PET-OMAD-S (machine-learned potential) gives intermetallic ScAlRh2 (No. 123) (remark: doubtful: the cell and its end members may not have kept one structure) a mixing enthalpy with respect to Pm-3m ScRh3 and Pm-3m ScAl3 of -511.1 meV atom⁻¹.